Calculated properties

| formula | space group | functional | wavelength (dip in reflectance) [nm] | reflectance (dip in reflectance) [%] |
|---|---|---|---|---|
| monoclinic Au2Ba2Pd | C2/m | DFT-r2SCAN | 430 | 33 |
| SrCu2As2 | P4/nmm | DFT-r2SCAN | 570 | 27 |
| tetragonal Fe4GaRh2Si | P-4m2 | DFT-r2SCAN | 440 | 45 |
| hexagonal Au2Zn3Zr | P6/mmm | DFT-r2SCAN | 450 | 42 |
| β′-AgZn | Pm-3m | DFT-r2SCAN | 540 | 51 |
| α-Ce | Fm-3m | DFT-r2SCAN | 610 | 71 |
| Heusler Ag2CeIn | - | DFT-r2SCAN | 460 | 40 |
| rhombohedral Pd3Se8 | R-3 | DFT-r2SCAN | 440 | 37 |
| tetragonal Ni3Ti2Zn | P4/mmm | DFT-r2SCAN | 630 | 42 |
| tetragonal BaCa2PtSr | P4/mmm | DFT-r2SCAN | 410 | 30 |
| tetragonal InPd5Se2 | I4/mmm | r2SCAN+rVV10 | 480 | 55 |
| rhombohedral AlBa2Cu | R3m | r2SCAN+rVV10 | 400 | 24 |
| tetragonal GeMoV2 | P42/mmc | DFT-r2SCAN | 420 | 57 |
| cubic Er3Pd8Sb4 | Fm-3m | DFT-r2SCAN | 480 | 39 |
| rhombohedral Ba2IrRh | R3m | r2SCAN+rVV10 | 630 | 37 |
| trigonal Ag2Br9MgRb3 | P-3m1 | r2SCAN+rVV10 | 480 | 1 |
| tetragonal Rh5Sc2Si2Zr | P4/mbm | DFT-r2SCAN | 520 | 45 |
| orthorhombic Ca4GeInN2 | Amm2 | DFT-r2SCAN | 480 | 36 |
| trigonal Ga4La3Si6 | P-3m1 | DFT-r2SCAN | 530 | 47 |
| cubic CrMn | Pm-3m | DFT-r2SCAN | 580 | 35 |
| cubic BiInSn2 | Fm-3m | r2SCAN+rVV10 | 620 | 78 |
| FrAuTl2 | Cmcm | DFT-r2SCAN | 660 | 37 |
| Hf2WAu | P4/mmm | DFT-r2SCAN | 580 | 44 |
| orthorhombic CuHfZr | Cmcm | DFT-r2SCAN | 570 | 53 |